- solid-phase Mo(C<sub>6</sub>H<sub>6</sub>)(CO)<sub>3</sub>, molecular solid, space group: P21/m, formula units per primitive cell: 2: rev-vdW-DF2 mean Mo-C bond length 2.250 Å, shortest intermolecular O-H contact 2.48 Å, shortest intermolecular C-H contact 2.76 Å, shortest intermolecular O-C contact 3.10 Å, shortest intermolecular Mo-C contact 4.39 Å
- the reaction Mo((CH3)3CN)2N* → Mo((CH3)3CN)2* + N* on Mo/N-terminated β-Mo2N(001): RPBE//rev-vdW-DF2 (remark: this method puts whole depositions too far uphill; the program warned about an electronic state) reaction energy (each species adsorbed separately) -0.59 eV
- β-Si<sub>3</sub>N<sub>4</sub>(0001) with NH<sub>2</sub> and NH coverages of 6.0 and 6.0 nm⁻², band of the N-H stretch of hydrogen-bonded NH2 bonded to two Si (the higher in wavenumber of 2 such; one mode per cell) at the reacting site before the step N-MoF5* + N2H4 → N-MoF4(NHNH2)* + HF (earlier: MoF6 binds at N-H and loses F as HF; one surface proton had also moved), supercell cross-section 1.5 nm²: r²SCAN+rVV10 (remark: such values missed their lab check in r2SCAN+rVV10) harmonic wavenumber 3002 cm-1, harmonic wavenumber with D in place of H 2193 cm-1
- CH<sub>2</sub>CHCH(ads) → C<sub>2</sub>H<sub>2</sub>(ads) + CH<sub>2</sub>(ads) on NiSi<sub>2</sub>(111) with Si termination: RPBE//rev-vdW-DF2 (remark: not checked against measurements) reaction energy (each species adsorbed separately) 1.16 eV
- Σ61 (650)[001] symmetric tilt grain boundary in diamond-cubic Si: r2SCAN (remark: not checked against measurements; may depend on the cell's size) grain boundary energy 0.597 J/m², excess volume per area -0.02 Å
- wurtzite GaN [P63mc], Cd on Ga's site next to interstitial H, charge 0, Cs symmetry, local vibrational mode: the 4th highest of 4, mostly of atoms other than the defect's H, in a phonon gap: r2SCAN (remark: its lab check passed, but had no case like this) isotope shift of the harmonic wavenumber (D in place of the defect's H) -10.4 cm-1, harmonic H/D wavenumber ratio (D in place of the defect's H) 1.026, isotope shift of the harmonic wavenumber (¹⁵N in place of ¹⁴N at an N 1.02 Å from the defect's H) -10.9 cm-1
- As_Rh defect 2.3 Å beneath the Al/Rh-terminated (110) surface of RhAl: RPBE on rescaled rev-vdW-DF2 geometries (remark: the same calculation in rev-vdW-DF2 missed its lab check on pure metals; metastable, as a structure with a displaced host atom lies lower) substitution energy (As taken from gaseous AsH3 minus 3/2 H2, Rh returned to solid Rh) 2.71 eV, segregation energy (from the like site 4.3 Å deep, negative if this site is favored) -0.72 eV
- amorphous InGaZnO4 of low density (4.75 g/cm³), H atom (of a hydroxyl; nearest O at 0.965 and 2.81 Å; its O has Zn at 1.90 Å (which has 4 O), In at 2.42 Å (5 O)) at interstitial H (charge -1; as a hydroxyl; nearest metals Zn at 2.5 Å, In at 2.9 Å, Ga at 3.3 Å, Ga at 3.4 Å and Zn at 3.6 Å): HSE06 on r²SCAN geometries (remark: such values missed their lab check, which had only other elements; a learned potential made the glass; it may ionize in a larger cell; metals trap two of the electrons, and in HSE06 such forms are almost never as stable as charge +1) quadrupole coupling C_Q of ²H 0.311 MHz, field-gradient asymmetry η 0.04